Within r²SCAN+D3(BJ)-ATM, ScAgGa(100) surface [Immm, orthorhombic] (6.7 Å slab) is found to have a surface formation energy of 1.63 J/m².
Within PET-OMat-S (machine-learned potential), CoCuSn4(101) surface [P4/mmm, tetragonal] (7.2 Å slab) is found to have a surface formation energy of 0.49 J/m².
Within hybrid DFT (HSE06), FeRh3Al2(101) surface [P4/mmm, tetragonal] (8.4 Å slab) (remark: doubtful: it includes the strain energy of another functional's geometry) is found to have a surface formation energy of 2.48 J/m².
Within DFT (r2SCAN), the (110) surface of Rh2ZnGe [P4/mmm] (4.2 Å film) is found to have a surface formation energy of 1.47 J/m².
The (010) surface of Ca2ZnNAs [P21/m] (7.6 Å film) was studied in WC (remark: doubtful: it includes the strain energy of another functional's geometry), where its surface formation energy equals 1.18 J/m².
Pd8AuIn2(001) surface [Immm, orthorhombic] (12.0 Å slab) was studied in r²SCAN+SOC, where its surface formation energy equals 1.52 J/m².
Within SCAN+rVV10, LiBaAlF6(11-20) surface [P312, trigonal] (10.3 Å slab) (remark: doubtful: it includes the strain energy of another functional's geometry) is found to have a surface formation energy of 0.70 J/m².
Within r²SCAN+SOC, YTi2Rh2(100) surface [I4/mmm, tetragonal] (6.3 Å slab) (remark: doubtful: it includes the strain energy of another functional's geometry) is found to have a surface formation energy of 1.78 J/m².
CoAl2TeO8(010) surface [Cmmm, orthorhombic] (9.5 Å slab) was studied in hybrid DFT (HSE06) (remark: doubtful: it includes the strain energy of another functional's geometry), where its surface formation energy equals 0.61 J/m².
Hf5AlPb2(101) surface [I4/mcm, tetragonal] (12.3 Å slab) was studied in PET-MAD-S 1.6 (machine-learned potential), where its surface formation energy equals 1.66 J/m².
Within DFT-PBEsol, WTiO4(100) surface [P21212, orthorhombic] (11.6 Å slab) is found to have a surface formation energy of 1.32 J/m².
Ba3SiI2(010) surface [Fddd, orthorhombic] (3.5 Å slab) was studied in DFT-PBEsol, where its surface formation energy equals 0.34 J/m².
Within DFT-PBEsol, V3Mo3Sb2(10-10) surface [R32, rhombohedral] (10.1 Å slab) is found to have a surface formation energy of 2.30 J/m².
The (110) surface of TiAuCuIn [F-43m] (4.5 Å film) was studied in hybrid DFT (HSE06) (remark: doubtful: it includes the strain energy of another functional's geometry), where its surface formation energy equals 1.15 J/m².
Within MACE-MPA-0 (machine-learned potential), the (001) surface of KBH4 [P42/nmc] (6.5 Å film) is found to have a surface formation energy of 0.20 J/m².
Within MACE-MPA-0 (machine-learned potential), CaNi2Ga(10-10) surface [P63/mmc, hexagonal] (7.1 Å slab) is found to have a surface formation energy of 1.39 J/m².